Computed values

ordered Al0.5Ga0.5N in R-3m, No. 166 | ωB97X (remark: doubtful: it includes the strain energy of another functional's geometry) | energy relative to the ordered P-3m1 structure 4.084 meV/atom
Pd2AuCuSn4 in P-31m | LDA (remark: doubtful: it includes the strain energy of another functional's geometry) | energy relative to the ordered P-3m1 structure 11.89 meV/atom
CaCePd2As2 in Pnnm, No. 58 | MACE-MPA-0 (machine-learned potential) | energy relative to the ordered P-3m1 structure 13.89 meV/atom
ZrSi3S8 in P2/m, No. 10 | r²SCAN+D3(BJ) | energy relative to the ordered P-3m1 structure -22.29 meV/atom